With EAM (force field), we obtain for Co4PtNi4 (space group I4/mmm) (-2.4% uniaxial strain along [100]) an energy relative to the unstrained structure of 4.285 meV atom⁻¹ and a uniaxial stress (+ tensile, − compressive) of -5.344 GPa. With SevenNet-l3i5 (machine-learned potential), we obtain for Ti3Cu2In3 (space group P-62m) a V/N of 17.8 Å^3/atom. Calculations on Ga4Al3As7 (space group P1) with GFN1-xTB (tight binding) yield an incompressibility of 61 GPa. With r2SCAN, we obtain for ordered Hg0.25Cd0.75S0.875Se0.125 (space group P3m1) an orientationally averaged effective hole mass (harmonic average) of 0.363 mₑ. With MVS, we obtain for CaAgSb (space group Pnma) (+1.5% biaxial strain in the (001) plane) a median optical excitation energy of 3.314 eV. Calculations on SrPd2In (space group Pmmn) with WC (remark: doubtful: it includes the strain energy of another functional's geometry) yield an energy difference ΔE with respect to the P63/mmc phase of 4.10 meV atom⁻¹. Calculations on C2H12Ga2N2 (space group P21/c) (P = 2 GPa) with HSE06+D3(BJ) yield an effective mass of electrons of 1.49 mₑ. Calculations on V3B4 (space group Immm) (+1.5% uniaxial strain along [001]) with EV93 yield a computed band gap of 0.00 eV.